Computed values

monoclinic BrFeI5Th (C2/m, no. 12) / r²SCAN+U / largest atomic moment: 3.60 μB / magnetisation: 0.00 T / lead of parallel spins over the best other order: -2 meV per magnetic atom
RaAc2O4 (I-42d) / r2SCAN / volume: 18.6 Å³/atom